Calculations on a neutral Ni vacancy (next to 3 Hf, 4 Si and 1 Ti) in HfTiNi2Si2 (R3m) (24-atom cell) with AM05 yield a theoretical maximum bandgap in the neighbourhood of the Fermi energy of 0.204 eV and a theoretical ε(lowest unoccupied) − ε(highest occupied) of 0.204 eV.

Calculations on substitutional magnesium on the aluminum site in Al<sub>2</sub>GaIn<sub>3</sub>N<sub>6</sub> (C2) (1-in-8 replacement) with HSE06 (remark: doubtful: a missing or small moment may come from starting with too little spin, or none) yield a theoretical maximum bandgap in the neighbourhood of the Fermi energy of 2.038 eV and a theoretical ε(lowest unoccupied) − ε(highest occupied) of 0.000 eV.